Calculated properties

Formula & Case & Method & Remark & log10 of the rate constant from the adsorbed state in s⁻¹ at 250 °C \\
\hline
hydroxylated monoclinic ZrO2(-111), with 4.5 bridging OH per nm² & reaction O-[C4H12NSi]* + Hf(NMe2)4 → O-Hf(NMe2)3* + [C4H12NSi]NMe2* (Hf(NMe2)4 = tetrakis(dimethylamido)hafnium) at a full inhibitor layer of bis(dimethylamino)dimethylsilane (bound by SiMe2(NMe2)2 + H* → SiC4H12N* + C2H7N; 2.3 per nm²), less one molecule per cell,, 1.33 nm² cell, gas at 10 Pa & transition-state theory on rev-vdW-DF2//r2SCAN+rVV10 & not checked against measurements; an unconfirmed saddle; with estimated vibrations & -21.2 \\
clean (111) facet of Cu & reaction [C8H17S]* + Hf(NMe2)4 → NMe2* + [C8H17S]Hf(NMe2)3 (Hf(NMe2)4 = tetrakis(dimethylamido)hafnium) at a full inhibitor layer of 1-octanethiol (bound by OctSH → C8H17S* + ½ H2; 6.1 per nm²), less one molecule per cell,, 1.48 nm² slab cell, gas phase at 10 Pa & transition-state theory on optB88-vdW//r2SCAN+rVV10 & not checked against measurements; from a constrained structure, not a true saddle; with estimated vibrations & -48.2 \\
a-Si3N4 with 4.3 NH2/nm² and 4.3 NH/nm² & reaction Zr(NMe2)4 → ZrC8H24N4* (in which the surface's N-Si bond parts; Zr(NMe2)4 = tetrakis(dimethylamido)zirconium), 1.16 nm² slab cell, gas phase at 10 Pa & transition-state theory on ωB97M-V//r2SCAN+rVV10 & r2SCAN+rVV10 missed its lab check on sticking probabilities; its edge-sharing tetrahedra may be unusually reactive; one patch of a glass that a learned potential made; the slab has a lower form; with estimated vibrations & -1.5 \\
amorphous Al2O3 film surface with an areal OH density of 7.2/nm² & reaction EtI → I* + C2H5* (EtI = iodoethane), 1.11 nm² slab cell, gas phase at 10 Pa & transition-state theory on optB88-vdW//r2SCAN+rVV10 & r2SCAN+rVV10 missed its lab check on sticking probabilities; one patch of a glass that a learned potential made; other bonds change too; the slab has a lower form; with estimated vibrations & -0.2 \\
clean (0001) facet of Ru & reaction HfCp(NMe2)3 → Hf(C5H5)(NMe2)2* + NMe2* (HfCp(NMe2)3 = (cyclopentadienyl)tris(dimethylamido)hafnium) at a full inhibitor layer of HCOOH (bound by HCOOH → CHO2* + ½ H2; 7.6 per nm²), less one molecule per cell,, 1.57 nm² slab cell, gas phase at 10 Pa & transition-state theory on optB88-vdW//r2SCAN+rVV10 & not checked against measurements; an unconfirmed saddle; the inhibitors move aside, over an unknown barrier; with estimated vibrations & -11.0 \\
amorphous TiO2 film surface with an areal OH density of 4.1/nm² & reaction [C6H5N]H* + Hf(NMe2)4 → [C6H5N]Hf(NMe2)3* + HNMe2 (Hf(NMe2)4 = tetrakis(dimethylamido)hafnium) at a full inhibitor layer of aniline (bound by aniline + OH* → C6H6N* + H2O; 2.7 per nm²), less one molecule per cell,, 1.46 nm² slab cell, gas phase at 10 Pa & transition-state theory on optB88-vdW//r2SCAN+rVV10 & not checked against measurements; one patch of a glass that a learned potential made; with estimated vibrations & -1.9 \\
amorphous HfO2 film surface with an areal OH density of 6.7/nm² & reaction OH* + BuSH → SBu* + H2O (BuSH = butanethiol), 1.19 nm² slab cell, gas phase at 10 Pa & transition-state theory on ωB97M-V//r2SCAN+rVV10 & r2SCAN+rVV10 missed its lab check on sticking probabilities; a lower path may exist; one patch of a glass that a learned potential made; with estimated vibrations & 7.1 \\
amorphous SiO2 film surface with an areal OH density of 4.1/nm² & reaction [C5H13O2Si]* + Mo(CO)6 → [C5H13O2Si]Mo(CO)5* + CO at a full inhibitor layer of trimethoxy(propyl)silane (bound by Si(nPr)(OMe)3 + H* → SiC5H13O2* + CH4O; 2.8 per nm²), less one molecule per cell,, 1.45 nm² slab cell, gas phase at 10 Pa & transition-state theory on HSE06-D3(BJ)//r2SCAN+rVV10 & not checked against measurements; one patch of a glass that a learned potential made; the slab has a lower form; with estimated vibrations & -4.4 \\
clean (110) facet of W & reaction AlMe3 → AlMe2* + Me* (AlMe3 = trimethylaluminium) at a full inhibitor layer of acetic acid (bound by AcOH → C2H3O2* + ½ H2; 7.4 per nm²), 1.48 nm² slab cell, gas phase at 10 Pa & transition-state theory on rev-vdW-DF2//r2SCAN+rVV10 & not checked against measurements; from a constrained structure, not a true saddle; with estimated vibrations & -43.6 \\
clean TiN (100) facet & reaction [C6H6N]* + Mo(PhEt)2 → [C6H6N]Mo(PhEt)* + PhEt (Mo(PhEt)2 = bis(ethylbenzene)molybdenum) at a full inhibitor layer of aniline (bound by aniline → C6H6N* + ½ H2; 4.5 per nm²), 1.78 nm² slab cell, gas phase at 10 Pa & transition-state theory on optB88-vdW//r2SCAN+rVV10 & not checked against measurements; from a constrained structure, not a true saddle; with estimated vibrations & -46.2 \\
Co(0001) surface with a full monolayer of hydrogen adsorbed at fcc sites & reaction aniline → C6H6N* + H* (by C-H scission), 0.84 nm² slab cell, gas phase at 10 Pa & transition-state theory on optB88-vdW//r2SCAN+rVV10 & r2SCAN+rVV10 missed its lab check on sticking probabilities; with estimated vibrations & -11.3 \\
clean (110) facet of Mo & reaction SiH2(NEt2)2 → SiH(NEt2)2* + H* (SiH2(NEt2)2 = bis(diethylamino)silane) at a full inhibitor layer of butanethiol (bound by BuSH → C4H9S* + ½ H2; 5.9 per nm²), 1.54 nm² slab cell, gas phase at 10 Pa & transition-state theory on rev-vdW-DF2//r2SCAN+rVV10 & not checked against measurements; a surface atom is drawn up, over an unknown barrier; from a constrained structure, not a true saddle; with estimated vibrations & -51.3 \\
AlN(0001), with NH2 on three in four of the top Al atoms and NH3 on the rest & reaction N-H* + Ru(tmm)(CO)3 → N-Ru(CO)3(tmm·H)* (with one of the surface's NH2 pulled off it and onto the Ru in the product's settled form, so that the unit has no bond to the surface; Ru(tmm)(CO)3 = tricarbonyl(trimethylenemethane)ruthenium), 1.00 nm² cell, gas at 10 Pa & transition-state theory on optB88-vdW//r2SCAN+rVV10 & r2SCAN+rVV10 missed its lab check on sticking probabilities; a lower path may exist; other bonds change too; the polar slab has an unscreened field; with estimated vibrations & -8.8 \\
amorphous Ta2O5 with 4.7 OH per nm² & reaction O-[C5H13O2Si]* + Ru(EtCp)2 → O-Ru(EtCp)* + [C5H13O2Si]EtCp (Ru(EtCp)2 = bis(ethylcyclopentadienyl)ruthenium) at a full inhibitor layer of trimethoxy(propyl)silane (bound by Si(nPr)(OMe)3 + H* → SiC5H13O2* + CH4O; 1.6 per nm²), less one molecule per cell,, 1.27 nm² cell, gas at 10 Pa & transition-state theory on HSE06-D3(BJ)//r2SCAN+rVV10 & not checked against measurements; from a constrained structure, not a true saddle; one patch of a glass that a learned potential made; the slab has a lower form; with estimated vibrations & -45.2 \\